reaction Ru(CH2CHCH2)2(cod)* → Ru(CH2CHCH2)(CH2CCH2)(cod)* + H* on Ru(0001) precovered with 10.1 H per nm², 1.59 nm² cell, cod: 1,5-cyclooctadiene by harmonic transition-state theory on r²SCAN+rVV10//rev-vdW-DF2 (remark: the same calculation in rev-vdW-DF2 missed its lab check on clean surfaces' barriers; the search may have missed a lower arrangement of the layer; any barrier to entering the layer is left out; may be too fast, as any rise to the separated fragments isn't counted) → log10 γ (reaction probability per gas-phase collision with the surface, no blocking by the layer, 300 °C) 0.0
surface reaction Ir(CH2CHCH2)(CO)3_ads → Ir(CH2CHCH2)(CO)2_ads + CO_ads on Ir(211) with an O precoverage of 7.7 × 10¹⁴ atoms/cm², supercell area of 1.82 nm² by harmonic transition-state theory on rev-vdW-DF2 (remark: this method missed its lab check on clean surfaces' barriers; may be too fast, as any rise to the separated fragments isn't counted) → log10 γ (reaction probability per gas-phase collision with the surface, no blocking by the layer, 300 °C) 0.0
decomposition of *Rh(CH2CHCH2)(CO)2 to *Rh(CO)2 and *CH2CHCH2 on NH-modified Rh(111) (NH coverage 6.0 nm⁻²), supercell area of 1.01 nm² by harmonic transition-state theory on r²SCAN+rVV10//rev-vdW-DF2 (remark: the same calculation in rev-vdW-DF2 missed its lab check on clean surfaces' barriers; the barrier may be too high, as the path starts above the reactants' lowest state; the layer rearranges into a higher form than its reference, and a lower one may exist; DFT didn't follow the whole path; the slab's lower magnetic state isn't used; may be too fast, as any rise to the separated fragments isn't counted) → log10 γ (reaction probability per gas-phase collision with the surface, no blocking by the layer, 300 °C) 0.0
reaction MoH2Cp2* → MoH2(Cp)* + (Cp)* on Si-terminated tetragonal MoSi2(112) precovered with 6.1 Cl per nm², supercell area of 1.65 nm² by harmonic transition-state theory on optB88-vdW//rev-vdW-DF2 (remark: the same calculation in rev-vdW-DF2 missed its lab check on clean surfaces' barriers; the surface itself rearranges; the layer rearranges into a higher form than its reference, and a lower one may exist; the search may have missed a lower arrangement of the layer; may include a further rebuilding of the surface; DFT didn't follow the whole path; may be too fast, as any rise to the separated fragments isn't counted) → log10 γ (reaction probability per gas-phase collision with the surface, no blocking by the layer, 300 °C) -18.3
the reaction CH3CH2I* → CH3CHI* + H* on Mo(110) precovered with 2.3 (Cp) per nm², 1.75 nm² cell by harmonic transition-state theory on rev-vdW-DF2 (remark: this method missed its lab check on clean surfaces' barriers; any barrier to entering the layer is left out; only an estimate, as no saddle converged; may be too fast, as any rise to the separated fragments isn't counted; a reactant or product has no intact minimum; further bonds break past the saddle) → log10 γ (reaction probability per gas-phase collision with the surface, no blocking by the layer, 300 °C) 0.0
SiH3CH3* dissociation to SiH2CH3* and H* on the Ni/Si-terminated NiSi(111) surface at a preadsorbed CH3 coverage of 5.2 nm⁻², supercell area of 1.16 nm² by harmonic transition-state theory on optB88-vdW//rev-vdW-DF2 (remark: the same calculation in rev-vdW-DF2 missed its lab check on clean surfaces' barriers; any barrier to entering the layer is left out; DFT didn't follow the whole path) → log10 γ (reaction probability per gas-phase collision with the surface, no blocking by the layer, 300 °C) -7.7
the reaction Pt(CH3)3(Cp)* → Pt(cyclo[CCHCHCHCH])(CH3)3* + H* on Pt(111) by harmonic transition-state theory on RPBE//rev-vdW-DF2 (remark: the barrier may be too low, as DFT didn't follow the whole path) → reactive sticking coefficient at 300 °C (log10) -11.8
reaction Al(C2H5)3* → Al(C2H5)2* + C2H5* on Al-terminated θ-CuAl2(001) precovered with 3.3 (Cp) per nm², supercell area of 1.83 nm² by harmonic transition-state theory on RPBE//rev-vdW-DF2 (remark: the surface itself rearranges; the layer rearranges into a higher form than its reference, and a lower one may exist; the search may have missed a lower arrangement of the layer; the barrier may be far too high, as the top wasn't joined to the reactant; getting through the layer probably has a higher barrier; no saddle, as the path falls straight to the products; may be too fast, as any rise to the separated fragments isn't counted) → log10 γ (reaction probability per gas-phase collision with the surface, no blocking by the layer, 300 °C) -32.0
reaction SiH3Cl* → SiH3* + Cl* on Si-terminated NbSi2(10-12) precovered with 7.8 CH3O per nm², supercell area of 1.53 nm² by harmonic transition-state theory on rev-vdW-DF2 (remark: this method missed its lab check on clean surfaces' barriers; the saddle has no imaginary mode on a rigid slab; the surface itself rearranges; the layer rearranges into a higher form than its reference, and a lower one may exist; the barrier may be too low, as DFT didn't follow the whole path) → log10 γ (reaction probability per gas-phase collision with the surface, no blocking by the layer, 300 °C) -18.7
HI* dissociation to H* + I* on I-precovered (6.5 nm⁻²) Si-terminated TaSi2(10-12), supercell area of 1.53 nm² by harmonic transition-state theory on optB88-vdW//rev-vdW-DF2 (remark: the same calculation in rev-vdW-DF2 missed its lab check on clean surfaces' barriers; the barrier may be too high, as the path starts above the reactants' lowest state; the layer rearranges into a higher form than its reference, and a lower one may exist; the search may have missed a lower arrangement of the layer) → log10 γ (reaction probability per gas-phase collision with the surface, no blocking by the layer, 300 °C) -9.3
reaction Co(iPr-dad)2* → Co(CH3CH(CH3)NCHCNCH(CH3)CH3)(iPr-dad)* + H* on Co/Si-terminated CoSi(100) precovered with 0.6 iPr-dad per nm², 1.56 nm² cell, iPr-dad: 1,4-diisopropyl-1,4-diazabutadiene by harmonic transition-state theory on RPBE//rev-vdW-DF2 (remark: any barrier to entering the layer is left out; may be too fast, as any rise to the separated fragments isn't counted) → log10 γ (reaction probability per gas-phase collision with the surface, no blocking by the layer, 300 °C) -21.3
decomposition of Al(CH3)2Cl* to Al(CH3)Cl* + CH3* on CO-covered Al/Ni-terminated NiAl(110) at 8.5 CO/nm², supercell area of 0.94 nm² by harmonic transition-state theory on r²SCAN+rVV10//rev-vdW-DF2 (remark: the same calculation in rev-vdW-DF2 missed its lab check on clean surfaces' barriers; the barrier may be too high, as the path starts above the reactants' lowest state; any barrier to entering the layer is left out; may be too fast, as any rise to the separated fragments isn't counted) → log10 γ (reaction probability per gas-phase collision with the surface, no blocking by the layer, 300 °C) -7.9
decomposition of Si2H6* to SiH3SiH2* + H* on Ru/Si-terminated RuSi(110) in the CsCl structure type, preloaded with 7.2 Cl/nm², supercell area of 0.97 nm² by harmonic transition-state theory on RPBE//rev-vdW-DF2 (remark: the surface itself rearranges; the layer rearranges into a higher form than its reference, and a lower one may exist; any barrier to entering the layer is left out) → log10 γ (reaction probability per gas-phase collision with the surface, no blocking by the layer, 300 °C) -11.9
dissociation of adsorbed SiH3CH3 into adsorbed SiH2CH3 and H on the Si-terminated C54-TiSi2(111) surface precovered with 4.4 CH3CH(CH3)O/nm², supercell area of 1.36 nm² by harmonic transition-state theory on rev-vdW-DF2 (remark: this method missed its lab check on clean surfaces' barriers; the layer has a lower arrangement that the search missed; the saddle has no imaginary mode on a rigid slab; the surface itself rearranges; counts from the reactant's rearranged layer; the top may be too high, as its layer is in a higher form than the reactant's; the search may have missed a lower arrangement of the layer; may be too fast, as any rise to the separated fragments isn't counted; a reactant or product has no intact minimum) → log10 γ (reaction probability per gas-phase collision with the surface, no blocking by the layer, 300 °C) -14.4
reaction IrF6* → IrF5* + F* on Si-terminated IrSi(011) (axes b < a < c) precovered with 7.6 I per nm², supercell area of 1.57 nm² by harmonic transition-state theory on rev-vdW-DF2 (remark: this method missed its lab check on clean surfaces' barriers; the layer rearranges into a higher form than its reference, and a lower one may exist; any barrier to entering the layer is left out; may be too fast, as any rise to the separated fragments isn't counted) → log10 γ (reaction probability per gas-phase collision with the surface, no blocking by the layer, 300 °C) 0.0
the reaction CoH(PF3)4* → CoH(PF3)3* + PF3* on Si-terminated CoSi2(111) precovered with 6.1 Co per nm², 1.49 nm² cell by harmonic transition-state theory on optB88-vdW//rev-vdW-DF2 (remark: the same calculation in rev-vdW-DF2 missed its lab check on clean surfaces' barriers; the program warned about an electronic state; no saddle, as the path falls straight to the products; may be too fast, as any rise to the separated fragments isn't counted; further bonds break past the saddle) → reactive sticking coefficient at 300 °C (log10) 0.0
reaction Al(N(CH3)2)3* → Al(N(CH3)2)2* + N(CH3)2* on Al-terminated RuAl(100) precovered with 11.2 F per nm², supercell area of 1.61 nm² by harmonic transition-state theory on rev-vdW-DF2 (remark: this method missed its lab check on clean surfaces' barriers; the barrier may be too high, as the path starts above the reactants' lowest state; the layer rearranges into a higher form than its reference, and a lower one may exist; the search may have missed a lower arrangement of the layer; any barrier to entering the layer is left out; may be too fast, as any rise to the separated fragments isn't counted) → log10 γ (reaction probability per gas-phase collision with the surface, no blocking by the layer, 300 °C) 0.0
the reaction MoO2Cl2* → MoOCl2* + O* on Si-terminated Mo3Si(110) precovered with 7.4 Cl per nm², 1.35 nm² cell by harmonic transition-state theory on optB88-vdW//rev-vdW-DF2 (remark: the same calculation in rev-vdW-DF2 missed its lab check on clean surfaces' barriers; the layer rearranges into a higher form than its reference, and a lower one may exist; any barrier to entering the layer is left out; may be too fast, as any rise to the separated fragments isn't counted) → log10 γ (reaction probability per gas-phase collision with the surface, no blocking by the layer, 300 °C) -1.7